According to PET-OMAD-S (machine-learned potential), Ga2Al2B3P7 in I-4m2, #119 has a polycrystalline shear modulus in the Voigt-Reuss-Hill approximation of 63.73 GPa, a modulus of elasticity (Hill average) of 160.0 GPa, an elastic modulus C11 of 198.5 GPa, an elastic modulus C12 of 43.04 GPa, an elastic modulus C13 of 75.28 GPa and an elastic modulus C33 of 201.3 GPa. According to DFT-PBEsol, CuInGeS4 in I-4, #82 has a unit-cell edge length a of 5.502 Å, a lattice constant c of 10.05 Å, a ρ of 4.139 g/cm3 and an average nearest-neighbour interatomic distance of 2.280 Å. Experimentally, CuInGeS4 (tetragonal) has a density of 4.09 g/cm³ (calculated from X-ray cell). At the DFT-PBEsol level, RbBiSTe in R3m, #160 shows a volume of 32.6 A^3/atom. According to HSEsol, B6P in R-3m (at 5 GPa) has a calculated minimum direct energy gap of 3.424 eV. According to PET-OMAD-S (machine-learned potential), IrCd2 in Fm-3m, #225 has an incompressibility of 113 GPa. At the DFT-HSE06 level, VTaNbC3 in Imm2, #44 shows a calculated band gap Eg of 0.00 eV. At the DFT-PBEsol level, Sc2O in P63mc shows a DOS within ~0.2 eV of EF of 0.859 states/eV per atom. According to EAM (force field), TaPd in P4/nmm (-0.8% uniaxial strain along [100]) (remark: without LO-TO splitting) has an ω_max(Γ) of 164 cm^-1.